r2SCAN+rVV10 gives a free-standing ZrO₂ slab (parent phase: polar orthorhombic Pca21, orientation: (010), cation layers: 6) (c as the polar axis, 1 surface oxygen exchanged one-for-one for NH on each side per 27 Å² cell) (remark: not checked against measurements) a percent change in the distance between cation planes 1 and 2 with respect to the bulk (counting inward from each surface and averaging the two) of 7.4 %, a percent change in the distance between cation planes 2 and 3 with respect to the bulk (counting inward from each surface and averaging the two) of -0.2 % and a percent change in the distance between cation planes 3 and 4 with respect to the bulk (counting inward from each surface and averaging the two) of 0.0 %. r2SCAN+rVV10 predicts that a free-standing (110) slab of monoclinic (P21/c) HfO₂ with 8 cation layers (exchange of one O for 2 F on both faces, 3 per face per 38 Å² cell) (remark: not checked against measurements) has a percent change in the distance between cation planes 1 and 2 with respect to the bulk (counting inward from each surface and averaging the two) of 6.1 %, a percent change in the distance between cation planes 2 and 3 with respect to the bulk (counting inward from each surface and averaging the two) of -0.2 %, a percent change in the distance between cation planes 3 and 4 with respect to the bulk (counting inward from each surface and averaging the two) of 1.0 % and a percent change in the distance between cation planes 4 and 5 with respect to the bulk (counting inward from each surface and averaging the two) of -0.2 %. r2SCAN+rVV10 gives a free-standing (110) slab of monoclinic (P21/c) Hf₀.₅Zr₀.₅O₂ with 5 cation layers (Hf and Zr ordered on alternating planes, unpassivated) (remark: this method missed its lab check) a relative change in interlayer spacing from the bulk value for cation layers 1 and 2 (layer 1 at the face with the higher vacuum level) of -11.4 %, a relative change in interlayer spacing from the bulk value for cation layers 2 and 3 (layer 1 at the face with the higher vacuum level) of 5.9 %, a relative change in interlayer spacing from the bulk value for cation layers 3 and 4 (layer 1 at the face with the higher vacuum level) of 4.0 % and a relative change in interlayer spacing from the bulk value for cation layers 4 and 5 (layer 1 at the face with the higher vacuum level) of -13.4 %. r2SCAN+rVV10 gives I41/amd TiO₂ (anatase) as a freestanding (110) slab 4 cation layers thick (bare surfaces) (remark: this method missed its lab check) a percent change in the distance between cation planes 1 and 2 with respect to the bulk (counting inward from each surface and averaging the two) of -51.0 % and a percent change in the distance between cation planes 2 and 3 with respect to the bulk (counting inward from each surface and averaging the two) of 45.4 %.